Calculated properties

| formula | symmetry | system | method | remark | result |
|---|---|---|---|---|---|
| Al2 As1 In1 P2 | P6₃mc, No. 186 | - | PET-OMat-S (machine-learned potential) | - | bulk modulus 68 GPa |
| La4CoNi3O10 | P-1 | - | r²SCAN | - | heat of formation -2.53 eV/atom |
| Ta3 V8 Zr1 | P3m1, No. 156 | neutral vanadium-site vacancy (site 3 of 4), 36-atom host supercell | HISS | - | near-Fermi-level density of states (DOS, window half-width ≈ 0.4 eV) 0.771 states/eV per atom |
| ordered Mg₀.₅Zn₀.₅S | P3m1, No. 156 | (11-20) surface plane, d_slab = 7.8 Å | PET-OMat-S (machine-learned potential) | - | specific surface energy 0.42 J m⁻² |
| LiFeAl2O6 | C2/m | - | HSE06 | not the ground state | largest local magnetic moment (spin contribution) 2.849 μ_B |
| AgSO4 | I-4 | (100) surface, 5.9 Å film | PBEsol | - | specific surface energy 0.12 J m⁻² |
| Hf3 Mn1 Sn2 Zr3 | P31m, No. 157 | neutral antisite Mn on the Zr sublattice, 27-atom cell, chemical potentials of the pure elements | PET-OMat-S (machine-learned potential) | - | formation energy E_f 1.36 eV |
| Ir3 La2 Si4 Ta1 | P-4m2, No. 115 | W atom occupying a Ta lattice site, 1 of 4 replaced | optB86b-vdW | doubtful: it includes the strain energy of another functional's geometry | substitutional energy 0.78 eV |